Simulation summary

ScCo2 (Fd-3m, cubic); BEEF-vdW; spin magnetic moment of Sc: 0.32 μB; spin magnetic moment of Co: 1.28 μB